Simulation summary

formula  space group  method  theoretical Eg^dir [eV]  theoretical band gap including spin-orbit coupling [eV]  density [g cm⁻³]
molybdenum oxide (Mo9O26)  P2/c, no. 13  HSE06  0.10  0.08  4.22